| formula | symmetry | method | result |
|---|---|---|---|
| Sc3AlO6 | Ia-3 | DFT-HSE06 | calculated Eg (direct) 4.80 eV |
| KSrBr3 | R-3, No. 148 | DFT-HSE06 | calculated Eg (direct) 5.81 eV |
| LiAs | P21/c, No. 14 | AFQMC on cohesion (with the RPA's size correction) | cohesive energy from auxiliary-field quantum Monte Carlo 2.854 eV per atom; correlation fraction of the cohesive energy (E_coh^corr/E_coh) 53 % |
| ZrNiGe | Pnma | PBEsol+DMFT at 600 K with a fixed double counting, paramagnetic | Eg (DMFT, paramagnetic) 0.0 eV; DFT+DMFT mass enhancement factor 1.17; DMFT Sommerfeld coefficient per mole of formula units 1.7 mJ/(mol K²); maximum instantaneous local moment along a single axis (DMFT) 1.01 Bohr magnetons; largest persistent on-site moment along one axis in the paramagnetic DMFT solution 0.04 Bohr magnetons |